| Compound | Symmetry | Case | Method | Remark | Result | experiment |
|---|---|---|---|---|---|---|
| SrPbHgO2Cl2 | Cm | on the lattice of BaPbHgO2Cl2 | PBEsol | - | shear modulus (VRH average) 9.03 GPa; aggregate Young's modulus Y (VRH) 24.35 GPa; VRH Poisson's ratio 0.348; longitudinal wave velocity of the polycrystalline aggregate 2.493 km/s; aggregate shear-wave velocity V$_{S}$ 1.204 km/s | - |
| WZ indium phosphide | - | - | r2SCAN | - | shear modulus (VRH average) 34.25 GPa; aggregate Young's modulus Y (VRH) 88.00 GPa; elastic modulus C$_{11}$ 117.5 GPa; elastic modulus C$_{12}$ 49.01 GPa; elastic modulus C$_{13}$ 35.75 GPa | InP (F-43m): shear modulus 34 GPa; InP (zincblende, F-43m): Young's modulus 92 GPa (single crystal, 300 K, any direction within (111) plane, derived from measured elastic constants, ultrasound velocity) |
| Sr$_{2}$OTe | #129 | - | PET-OMAD-S (machine-learned potential) | - | shear modulus (VRH average) 17.52 GPa; aggregate Young's modulus Y (VRH) 46.56 GPa; elastic modulus C$_{11}$ 68.95 GPa; elastic modulus C$_{12}$ 63.20 GPa; elastic modulus C$_{13}$ 14.37 GPa; elastic modulus C$_{33}$ 89.73 GPa | - |
| UNi$_{6}$Ge$_{6}$ | #191 | - | SevenNet-l3i5 (machine-learned potential) | - | shear modulus (VRH average) 44.07 GPa; aggregate Young's modulus Y (VRH) 119.3 GPa; elastic modulus C$_{11}$ 181.9 GPa; elastic modulus C$_{12}$ 106.4 GPa; elastic modulus C$_{13}$ 90.38 GPa; elastic modulus C$_{33}$ 307.3 GPa | - |
| Au$_{2}$SO$_{3}$ | #14 | - | SevenNet-0 (machine-learned potential) | doubtful: it relaxed to a cell whose proportions differ from the given one's by over 8% | shear modulus (VRH average) 6.49 GPa; aggregate Young's modulus Y (VRH) 15.74 GPa; VRH Poisson's ratio 0.213; longitudinal wave velocity of the polycrystalline aggregate 1.634 km/s; aggregate shear-wave velocity V$_{S}$ 0.987 km/s; elastic-constant Debye temperature T$_{D}$ 120.3 K | - |
| Ga$_{2}$B$_{2}$N$_{3}$P | #160 | - | PET-OMAD-S (machine-learned potential) | - | shear modulus (VRH average) 72.30 GPa; aggregate Young's modulus Y (VRH) 193.0 GPa; elastic modulus C$_{11}$ 257.0 GPa; elastic modulus C$_{12}$ 190.4 GPa; elastic modulus C$_{13}$ 93.59 GPa; elastic modulus C$_{33}$ 503.7 GPa | - |
| GaAlBSb3 | Cm | - | r2SCAN | - | shear modulus (VRH average) 43.40 GPa; aggregate Young's modulus Y (VRH) 106.7 GPa; VRH Poisson's ratio 0.229; empirically predicted hardness H$_{V}$ 6.554 GPa; longitudinal wave velocity of the polycrystalline aggregate 4.876 km/s | - |
| Pd$_{3}$Au$_{4}$ | #71 | - | EAM (force field) | - | shear modulus (VRH average) 35.85 GPa; aggregate Young's modulus Y (VRH) 100.7 GPa; VRH Poisson's ratio 0.404; longitudinal wave velocity of the polycrystalline aggregate 3.688 km/s; aggregate shear-wave velocity V$_{S}$ 1.478 km/s; elastic-constant Debye temperature T$_{D}$ 197.8 K | - |
| ScWMo$_{4}$ | #12 | - | PET-MAD-S 1.6 (machine-learned potential) | - | shear modulus (VRH average) 94.40 GPa; aggregate Young's modulus Y (VRH) 241.2 GPa; VRH Poisson's ratio 0.278; longitudinal wave velocity of the polycrystalline aggregate 5.444 km/s; aggregate shear-wave velocity V$_{S}$ 3.022 km/s; elastic-constant Debye temperature T$_{D}$ 394.4 K | - |
| Co$_{5}$RuAl$_{6}$ | #65 | - | PET-OMat-S (machine-learned potential) | - | shear modulus (VRH average) 114.4 GPa; aggregate Young's modulus Y (VRH) 283.5 GPa; VRH Poisson's ratio 0.239; longitudinal wave velocity of the polycrystalline aggregate 7.186 km/s; aggregate shear-wave velocity V$_{S}$ 4.210 km/s; elastic-constant Debye temperature T$_{D}$ 607.8 K | - |
| In2Sb5 | R-3m | - | PET-OMAD-S (machine-learned potential) | - | shear modulus (VRH average) 8.61 GPa; aggregate Young's modulus Y (VRH) 24.45 GPa; elastic modulus C$_{11}$ 77.51 GPa; elastic modulus C$_{12}$ 50.66 GPa; elastic modulus C$_{13}$ 41.55 GPa; elastic modulus C$_{33}$ 52.00 GPa | - |
| Zr$_{2}$Ti$_{3}$Si$_{4}$ | #14 | - | PET-OMAD-S (machine-learned potential) | - | shear modulus (VRH average) 96.41 GPa; aggregate Young's modulus Y (VRH) 234.2 GPa; VRH Poisson's ratio 0.215; longitudinal wave velocity of the polycrystalline aggregate 7.215 km/s; aggregate shear-wave velocity V$_{S}$ 4.349 km/s; elastic-constant Debye temperature T$_{D}$ 569.7 K | - |
| In$_{4}$AlP$_{3}$Sb$_{2}$ | #44 | fixed In$_{4}$AlAs$_{3}$Sb$_{2}$ cell | PBEsol | - | shear modulus (VRH average) 26.86 GPa; aggregate Young's modulus Y (VRH) 66.58 GPa; VRH Poisson's ratio 0.239; longitudinal wave velocity of the polycrystalline aggregate 4.115 km/s; aggregate shear-wave velocity V$_{S}$ 2.409 km/s; elastic-constant Debye temperature T$_{D}$ 257.3 K | - |
| Ca$_{8}$Rh | #225 | - | r2SCAN | - | shear modulus (VRH average) 8.46 GPa; aggregate Young's modulus Y (VRH) 22.12 GPa; elastic modulus C$_{11}$ 25.61 GPa; elastic modulus C$_{12}$ 15.87 GPa; elastic modulus C$_{44}$ 12.24 GPa; VRH Poisson's ratio 0.307 | - |
| Cd$_{7}$S$_{5}$SeTe | #160 | - | PET-OMat-S (machine-learned potential) | - | shear modulus (VRH average) 16.19 GPa; aggregate Young's modulus Y (VRH) 43.67 GPa; elastic modulus C$_{11}$ 70.53 GPa; elastic modulus C$_{12}$ 39.49 GPa; elastic modulus C$_{13}$ 32.57 GPa; elastic modulus C$_{33}$ 82.00 GPa | - |
| Mg$_{2}$Zn$_{2}$Se$_{3}$Te | #156 | - | PET-OMat-S (machine-learned potential) | - | shear modulus (VRH average) 18.14 GPa; aggregate Young's modulus Y (VRH) 47.97 GPa; elastic modulus C$_{11}$ 68.90 GPa; elastic modulus C$_{12}$ 33.36 GPa; elastic modulus C$_{13}$ 29.05 GPa; elastic modulus C$_{33}$ 85.32 GPa | - |